Simulation summary

CaHgBr2 in No. 166 | PET-OMat-S (machine-learned potential) | V/N 46.4 Å^3/atom